Simulation summary

[PBE0-D3(BJ)//ωB97X-D3(BJ)] gas-phase dissociative ionization e⁻ + BBr3(NCMe) → BBr2(NCMe)⁺ + Br + 2 e⁻, NCMe: acetonitrile (remark: not checked against measurements): 0 K thermochemical threshold energy = 9.28 eV
[ωB97M-V//ωB97X-D3(BJ)] dissociative electron attachment to gas-phase MoOCl2 yielding MoCl2⁻ + O (remark: not checked against measurements): 0 K thermochemical threshold energy = 4.17 eV
[ωB97M-V//ωB97X-D3(BJ)] gas-phase DEA reaction SiH2(CF3) + e⁻ → SiH(CF3) + H⁻ (remark: not checked against measurements): 0 K thermochemical threshold energy = 1.94 eV
[B2GP-PLYP-D3(BJ)//ωB97X-D3(BJ)] gas-phase ion-pair formation e⁻ + MeSO3H → CH3SO2⁺ + OH⁻ + e⁻, parent molecule: methanesulfonic acid (remark: not checked against measurements): 0 K thermochemical threshold energy = 10.65 eV
[r²SCAN-D4//ωB97X-D3(BJ)] gas-phase dissociative electron attachment e⁻ + CuH(acac) → Cu(acac)⁻ + H, acac: acetylacetonato (remark: not checked against measurements; the double hybrid and the other functionals disagree): 0 K thermochemical threshold energy = 1.74 eV
[r²SCAN-D4//ωB97X-D3(BJ)] gas-phase dissociative electron attachment e⁻ + n-C6H14 → nBu + C2H5⁻, parent molecule: hexane (remark: not checked against measurements): 0 K thermochemical threshold energy = 3.75 eV
[r²SCAN-D4//ωB97X-D3(BJ)] gas-phase dissociative electron attachment e⁻ + BuPO3H2 → CH2CH2P(O)(OH)2 + C2H5⁻, parent molecule: butylphosphonic acid (remark: not checked against measurements): 0 K thermochemical threshold energy = 3.77 eV
[B2GP-PLYP-D3(BJ)//ωB97X-D3(BJ)] the gas-phase ion-pair formation e⁻ + PtCl2(CO) → PtCl2⁻ + CO⁺ + e⁻ (remark: not checked against measurements): 0 K thermochemical threshold energy = 12.26 eV
[B2GP-PLYP-D3(BJ)//ωB97X-D3(BJ)] the gas-phase dissociative ionization e⁻ + NF2Cl → NF2 + Cl⁺ + 2 e⁻ (remark: not checked against measurements): 0 K thermochemical threshold energy = 14.21 eV
[B2GP-PLYP-D3(BJ)//ωB97X-D3(BJ)] gas-phase dissociative electron attachment e⁻ + FeCpCl(CO) → FeCp(CO) + Cl⁻ (remark: not checked against measurements; a ground state's spin is unsure; spin-contaminated): 0 K thermochemical threshold energy = 0.03 eV
[r²SCAN-D4//ωB97X-D3(BJ)] gas-phase ion-pair formation e⁻ + Ge(CH2Ph)Cl3 → Ge(CH2Ph)Cl2⁺ + Cl⁻ + e⁻ (remark: not checked against measurements): 0 K thermochemical threshold energy = 7.64 eV
[PBE0-D3(BJ)//ωB97X-D3(BJ)] gas-phase dissociative ionization e⁻ + GeH(NMe2) → Ge(NMe2) + H⁺ + 2 e⁻ (remark: not checked against measurements): 0 K thermochemical threshold energy = 16.47 eV
[B2GP-PLYP-D3(BJ)//ωB97X-D3(BJ)] TaI4 + I⁺ + 2e⁻ channel in the electron ionization of gas-phase TaI5 (remark: not checked against measurements; includes a large, rough spin-orbit shift): 0 K thermochemical threshold energy = 12.53 eV
[B2GP-PLYP-D3(BJ)//ωB97X-D3(BJ)] gas-phase DI channel e⁻ + InH(OH)2 → 2e⁻ + In(OH)2⁺ + H (remark: not checked against measurements): 0 K thermochemical threshold energy = 10.51 eV
[B2GP-PLYP-D3(BJ)//ωB97X-D3(BJ)] gas-phase DEA reaction RuCl(OH) + e⁻ → Ru(OH) + Cl⁻ (remark: not checked against measurements): 0 K thermochemical threshold energy = 0.68 eV
[CCSD(T)//ωB97X-D3(BJ)] gas-phase dissociative electron attachment e⁻ + SnCp → Sn⁻ + Cp (remark: not checked against measurements): 0 K thermochemical threshold energy = 1.15 eV
[r²SCAN-D4//ωB97X-D3(BJ)] gas-phase dissociative ionization e⁻ + SiH2(iBu) → SiH2 + iBu⁺ (rearranged) + 2 e⁻ (remark: not checked against measurements): 0 K thermochemical threshold energy = 9.25 eV
[B2GP-PLYP-D3(BJ)//ωB97X-D3(BJ)] CoOBr + Br⁺ + 2e⁻ channel in the electron ionization of gas-phase CoOBr2 (remark: not checked against measurements; the double hybrid and the other functionals disagree): 0 K thermochemical threshold energy = 12.02 eV
[ωB97M-V//ωB97X-D3(BJ)] gas-phase ion-pair formation e⁻ + Al(vinyl) → Al⁺ + C2H3⁻ + e⁻ (remark: not checked against measurements): 0 K thermochemical threshold energy = 8.45 eV
[r²SCAN-D4//ωB97X-D3(BJ)] gas-phase DI process e⁻ + SF5Br → SF4Br⁺ (weakly associated fragments) + F + 2e⁻ (remark: not checked against measurements): 0 K thermochemical threshold energy = 13.16 eV
[PBE0-D3(BJ)//ωB97X-D3(BJ)] gas-phase dissociative ionization e⁻ + InH2(OEt) → InH(OEt)⁺ + H + 2 e⁻ (remark: not checked against measurements): 0 K thermochemical threshold energy = 9.60 eV
[ωB97M-V//ωB97X-D3(BJ)] gas-phase ion-pair formation e⁻ + SnMe2(NH2)2 → SnMe(NH2)2⁺ + CH3⁻ + e⁻ (remark: not checked against measurements): 0 K thermochemical threshold energy = 9.08 eV
[ωB97M-V//ωB97X-D3(BJ)] gas-phase DEA reaction CH2I + e⁻ → CHI + H⁻ (remark: not checked against measurements; a ground state's spin is unsure): 0 K thermochemical threshold energy = 3.65 eV
[r²SCAN-D4//ωB97X-D3(BJ)] e + InH2(OH2) → H2O + InH2+ + 2e (dissociative ionization, gas phase) (remark: not checked against measurements): 0 K thermochemical threshold energy = 7.18 eV